Calculated properties

| Formula | Space group | Case | Functional | Remark | Work function φ [eV] |
|---|---|---|---|---|---|
| Ca2MgPd2 (100) surface | Immm | 4.3 Å slab | PBEsol | - | 3.2 |
| TaMnCo2 (110) surface | Fm-3m | 6.2 Å slab | HISS | doubtful: the result may owe much to the strain of another method's geometry | 4.8 |
| Y5CS5 (100) surface | C2/m | 5.7 Å slab | r2SCAN+rVV10 | - | 3.3 |
| WMn2Al (110) surface | Fm-3m | 6.2 Å slab | PBEsol | - | 4.9 |
| Sc4Cu2ZnAl (11-20) surface | R-3m | 11.6 Å slab | rev-vdW-DF2 | - | 4.0 |
| Mo5Ag (100) surface | P2/m | 5.3 Å slab | r2SCAN+SOC | - | 4.1 |
| Ag2PO4 (001) surface | Fddd | 5.9 Å slab | LDA | - | 7.9 |
| BaSrCu2Si2 | - | thin (11-20)-oriented layer, ~8 Å thick, outermost Ba replaced by Cs | AM05 | - | 2.5 |